Computed values

Ir1 Mg6 (Cmcm, no. 63)
functional: r2SCAN
ε″ (interband, 3 eV): 9.6
ε″ (interband, 5 eV): 2.7

Ca4 Ga3 Sn1 (Pmm2, no. 25)
functional: r2SCAN
unscreened Drude plasma energy: 2.95 eV
smallest principal value of unscreened ħω_p: 1.66 eV
lowest plasmon energy ħω_pl: 12.04 eV
α_s (opaque sample): 52 %
fraction of daylight transmitted by a 10-nm-thick film: 30 %
hyperbolic spectral bandwidth Δ(ħω): 0.00 eV